First-principles data

PET-OMat-S (machine-learned potential) run on VRh2 (space group Pnma), (001) surface, 15.3 Å film finished: E_surf = 2.2 J m-2